Calculations on the reaction N2H4* → NH2NH* + H* on Ru(0001) precovered with 11.8 O per nm² (1.02 nm² cell) with harmonic transition-state theory on r2SCAN+rVV10//rev-vdW-DF2 (remark: the same calculation in rev-vdW-DF2 missed its lab check on clean surfaces' barriers; any barrier to entering the layer is left out) yield a log10(reaction probability per collision from the gas) at 300 °C, site blocking by the layer ignored of -1.9.